DFT results

r2SCANh run on Li2SnS3 [C2/c] finished: energy of hydrolysis to H2S = -0.02 eV per H₂O
r2SCANh run on monoclinic lithium gallium sulfide (Li5GaS4) [#11] (remark: the crystal is unstable) finished: energy of hydrolysis to H2S = -0.07 eV per H₂O
r2SCANh run on triclinic Li7P3S11 [#2] (remark: the crystal is unstable) finished: energy of hydrolysis to H2S = -0.99 eV per H₂O